Calculated properties

Compound & Symmetry & Theory & Volume [Å³ per atom] \\
\hline
LaAgSe & P6$_{3}$/mmc, No. 194 & DFT-r2SCAN & 25 \\
PaSiSe & P4/nmm, No. 129 & DFT-r2SCAN & 22 \\
Ca$_{7}$Al$_{4}$Ge$_{6}$ & Amm2, No. 38 & DFT-r2SCAN & 24 \\
KSc$_{2}$Hf$_{2}$N$_{5}$ & R$\bar{3}$m, No. 166 & DFT-r2SCAN & 13 \\
Cd5(SH)S4Cl & Pmn21 & HSE06+D3 & 23 \\
Ac2Si2S7 & P-1 & DFT-r2SCAN & 24 \\
AgMgCl$_{3}$ & R$\bar{3}$, No. 148 & r²SCAN+rVV10 & 22 \\
Hf2WO6F2 & Cmm2 & DFT-r2SCAN & 13 \\
KGdI$_{4}$ & P2/m, No. 10 & DFT-HSE06 & 48 \\
Tl$_{9}$GaTi$_{3}$O$_{12}$ & P1, No. 1 & HSEsol & 19 \\
Tl$_{2}$Mg$_{12}$Cd$_{4}$InAlSe$_{18}$ & P1, No. 1 & DFT-r2SCAN & 27 \\
Tb$_{7}$MnBr$_{12}$ & R$\bar{3}$, No. 148 & r²SCAN+rVV10 & 31 \\